Computed values

Q: What does DD-PBE0 on HSE06 geometries give for Mg on In's site next to Zr on In's site in bixbyite In2O3 in Ia-3 (charge +1, spin 1/2, on the In site with 6 O at a mean 2.18 Å and the In site with 6 O at a mean 2.19 Å, about C1 symmetry, nucleus: In with 6 O at 2.12 to 2.32 Å, 4.82 Å from the atom with the most spin) (remark: the isotropic part lacks core polarization)?
A: The isotropic ¹¹⁵In hyperfine coupling a is -56.3 MHz and the axial ¹¹⁵In hyperfine coupling b (A∥ = a + 2b) is 1.52 MHz.